Simulation summary

Formula & Functional & Remark & Log10 of the forward rate constant in s⁻¹ (200 °C) & Log10 of the forward rate constant in s⁻¹ (300 °C) & Log10 of the forward rate constant in s⁻¹ (400 °C) & Log10 of the backward rate constant in s⁻¹ (300 °C, per site at unit coverages) & Log10 of the reaction probability per collision from the gas (300 °C) \\
\hline
decomposition of adsorbed Mo(CO)6 to adsorbed Mo(CO)5 and adsorbed CO on the Mo(111) surface & harmonic transition-state theory on optB88-vdW//rev-vdW-DF2 & the same calculation in rev-vdW-DF2 missed its lab check on barriers & 12.0 & 12.2 & 12.2 & 3.6 & 0.0 \\